Simulation summary

Formula & Symmetry & Functional & Remark & Formation energy [eV atom⁻¹] \\
\hline
Zn$_{4}$Pb$_{2}$Se$_{4}$TeS & Cm & rMS-RPBEl & doubtful: it includes the strain energy of another functional's geometry & -0.44 \\
NbAg3 & P4/nmm & PET-OMat-S (machine-learned potential) & - & 0.13 \\
Mg2La2Au2Si3Ge & C2 & vdW-DF-cx & doubtful: it includes the strain energy of another functional's geometry & -0.66 \\
Mg$_{3}$SSe$_{2}$ & Immm & PBEsol+D3(BJ) & doubtful: it includes the strain energy of another functional's geometry & -1.39 \\
Ge7Si3C4 & R3m & DFT (PBEsol) & - & 0.50 \\
NaGaSTe & P-3m1 & rVV10 & - & -0.28 \\
LuCuSe$_{2}$ & C2/m & DFT (PBEsol) & - & -1.17 \\
Mo$_{2}$GeSi$_{3}$ & P4/nmm & DFT (PBEsol) & - & -0.50 \\
AgCo$_{2}$Al$_{3}$ & P4/mmm & MS-PBEl & - & -0.46 \\
Sc$_{5}$Al$_{3}$N$_{8}$ & Immm & hybrid DFT (HSE06) & - & -1.68 \\
TaNbGe2Si2 & Amm2 & PET-MAD-S 1.6 (machine-learned potential) & - & -0.25 \\
Ti$_{3}$InB$_{4}$ & Pmmm & hybrid DFT (HSE06) & - & -0.83 \\
Mg$_{2}$ZnGa$_{5}$ & Cmmm & hybrid DFT (HSE06) & - & -0.05 \\
CaSnO$_{3}$ & R3c & DFT (PBEsol) & - & -2.32 \\
Cu$_{2}$GaFeTe$_{4}$ & I$\bar{4}$ & DFT (PBEsol) & - & -0.07 \\
Au2SiSe3 & Cmc21 & rVV10 & doubtful: it relaxed to a cell whose proportions differ from the given one's by over 8% & -0.14 \\
Ag$_{2}$HgSnS$_{4}$ & I$\bar{4}$2m & hybrid DFT (HSE06) & - & -0.31 \\
WRu$_{5}$N$_{3}$ & P3m1 & r2SCAN+SOC & - & 0.38 \\
CdAl2S4 & R-3m & MACE-MPA-0+D3(BJ) (machine-learned potential) & - & -0.95 \\
RbCu4P3 & R-3m & DFT (PBEsol) & - & -0.12 \\
Cs$_{2}$K$_{2}$BeAs$_{2}$ & R$\bar{3}$m & optB88-vdW & doubtful: it includes the strain energy of another functional's geometry & -0.52 \\
C15 LaRh$_{2}$ & - & MACE-MPA-0 (machine-learned potential) & - & -0.70 \\
Hf$_{2}$Sn & I4/mmm & DFT (PBEsol) & - & -0.37 \\
Sb$_{2}$O$_{2}$Se & I4/mmm & MACE-MPA-0 (machine-learned potential) & - & -0.97 \\